{"compound": "CdSnH3F3", "space_group": "Pmmm", "method": "SevenNet-l3i5 (machine-learned potential)", "lowest Γ-point phonon frequency excluding acoustic modes (imaginary reported as negative) [cm^-1]": -193.3}
{"compound": "CoCu2In", "space_group": "P4mm", "method": "PET-OMat-S (machine-learned potential)", "lowest Γ-point phonon frequency excluding acoustic modes (imaginary reported as negative) [cm^-1]": 121.4}
{"compound": "NaMgAlS3", "space_group": "C2/c", "method": "DFT (PBEsol)", "lowest Γ-point phonon frequency excluding acoustic modes (imaginary reported as negative) [cm^-1]": -166.2}
{"compound": "MnCoNi2", "space_group": "Pmm2", "method": "MEAM (force field)", "lowest Γ-point phonon frequency excluding acoustic modes (imaginary reported as negative) [cm^-1]": 96.80}
{"compound": "Ti3Ru5RhAl3", "space_group": "P4mm", "method": "PET-OMat-S (machine-learned potential)", "lowest Γ-point phonon frequency excluding acoustic modes (imaginary reported as negative) [cm^-1]": 59.59}
{"compound": "Cu6PAs", "space_group": "P4/mmm", "method": "PET-OMAD-S (machine-learned potential)", "lowest Γ-point phonon frequency excluding acoustic modes (imaginary reported as negative) [cm^-1]": 83.01}
{"compound": "LiNiAl2", "space_group": "Fm-3m", "method": "DFT (PBE)", "lowest Γ-point phonon frequency excluding acoustic modes (imaginary reported as negative) [cm^-1]": 210.8}
{"compound": "ordered CdS0.5Se0.5", "space_group": "P4/mmm", "system": "-1.6% uniaxial strain along [001]", "method": "PBEsol+SOC", "lowest Γ-point phonon frequency excluding acoustic modes (imaginary reported as negative) [cm^-1]": 31.72}
{"compound": "MnP-type platinum silicide", "system": "at 6 GPa", "method": "DFT (PBEsol)", "lowest Γ-point phonon frequency excluding acoustic modes (imaginary reported as negative) [cm^-1]": 24.85}
{"compound": "Zn7S2Se5", "space_group": "R3m", "method": "Stillinger-Weber (force field)", "lowest Γ-point phonon frequency excluding acoustic modes (imaginary reported as negative) [cm^-1]": 33.04}
{"compound": "ordered Sn0.125Ge0.125Si0.75", "space_group": "P-42m", "system": "at 2 GPa", "method": "SevenNet-0 (machine-learned potential)", "lowest Γ-point phonon frequency excluding acoustic modes (imaginary reported as negative) [cm^-1]": 106.5}
{"compound": "ordered Hf0.5Ti0.5O2", "space_group": "P-4m2", "method": "r²SCAN+SOC", "lowest Γ-point phonon frequency excluding acoustic modes (imaginary reported as negative) [cm^-1]": -138.2}
{"compound": "SnHfSi2O8", "space_group": "Pmmm", "method": "MACE-MPA-0 (machine-learned potential)", "lowest Γ-point phonon frequency excluding acoustic modes (imaginary reported as negative) [cm^-1]": -264.4}
{"compound": "BaSrHfGeO6", "space_group": "F-43m", "method": "DFT (PBEsol)", "lowest Γ-point phonon frequency excluding acoustic modes (imaginary reported as negative) [cm^-1]": 77.92}
{"compound": "MoSSe", "space_group": "P-6m2", "system": "+6.75% shear strain between [11-20] and [1-100]", "method": "GFN1-xTB (tight binding)", "lowest Γ-point phonon frequency excluding acoustic modes (imaginary reported as negative) [cm^-1]": 17.34}
{"compound": "CrMn3O6", "space_group": "R3", "method": "PET-OMat-S (machine-learned potential)", "lowest Γ-point phonon frequency excluding acoustic modes (imaginary reported as negative) [cm^-1]": 172.6}
{"compound": "Ga8NAs4Sb3", "space_group": "P3m1", "method": "PET-OMat-S (machine-learned potential)", "lowest Γ-point phonon frequency excluding acoustic modes (imaginary reported as negative) [cm^-1]": -48.50}
{"compound": "Zn3Ge3P4F4", "space_group": "Imm2", "method": "SevenNet-0 (machine-learned potential)", "remark": "doubtful: it relaxed to a cell whose proportions differ from the given one's by over 8%", "lowest Γ-point phonon frequency excluding acoustic modes (imaginary reported as negative) [cm^-1]": -30.36}
{"compound": "PdCd3", "space_group": "Pm-3m", "method": "DFT (PBE)", "lowest Γ-point phonon frequency excluding acoustic modes (imaginary reported as negative) [cm^-1]": 84.59}
{"compound": "In6NAs5", "space_group": "P3m1", "method": "MACE-MPA-0 (machine-learned potential)", "lowest Γ-point phonon frequency excluding acoustic modes (imaginary reported as negative) [cm^-1]": 25.45}
{"compound": "argutite (germanium dioxide)", "system": "+2.25% biaxial strain in the (110) plane", "method": "DFT (PBE)", "lowest Γ-point phonon frequency excluding acoustic modes (imaginary reported as negative) [cm^-1]": 163.1}
{"compound": "InAl2NP2", "space_group": "P3m1", "method": "DFT (PBE)", "lowest Γ-point phonon frequency excluding acoustic modes (imaginary reported as negative) [cm^-1]": 62.53}
{"compound": "Mn3Co3Al2N2", "space_group": "Pmmm", "method": "MACE-MPA-0 (machine-learned potential)", "lowest Γ-point phonon frequency excluding acoustic modes (imaginary reported as negative) [cm^-1]": 102.5}
{"compound": "Li7TaAs4", "space_group": "C2/c", "method": "PET-OMat-S+D3(BJ) (machine-learned potential)", "lowest Γ-point phonon frequency excluding acoustic modes (imaginary reported as negative) [cm^-1]": 61.76}